DFT results

transition-state theory on r2SCAN-D4//PBE0-D3(BJ) run on the gas-phase reaction Rh(allyl)3 + H2 → Rh(allyl)2H + propene (remark: not checked against measurements; oxidative addition wasn't searched) finished: log10 of the rate per molecule in s⁻¹ under 100 Pa of the co-reactant (200 °C) = -6.3, log10 of the rate per molecule in s⁻¹ under 100 Pa of the co-reactant (300 °C) = -4.5, log10 of the rate per molecule in s⁻¹ under 100 Pa of the co-reactant (400 °C) = -3.3